{"compound": "rutile O2Sn", "space_group": "P42/mnm", "system": "H-Zn pair (H_i–Zn_Sn), charge 0, spin 1/2, about C1 symmetry, nucleus: Sn with 6 O at 2.01 to 2.15 Å, 2.15 Å from the atom with the most spin", "method": "PBEsol on HSE06 geometries", "remark": "the isotropic part lacks core polarization", "isotropic ¹¹⁹Sn hyperfine coupling a [MHz]": 169, "axial ¹¹⁹Sn hyperfine coupling b (A∥ = a + 2b) [MHz]": 3.79}